DFT results

Ti3NbCu2Al6 in R3m / PBEsol / density of electronic states g(E) within roughly 0.4 eV on either side of the Fermi level: 0.779 states/eV per atom / maximum phonon frequency at Γ (simulation cell): 541.8 1/cm / Nb2CuAl3–Ti2CuAl3 mixing energy (R-3m endmembers as reference): 3.622 meV atom⁻¹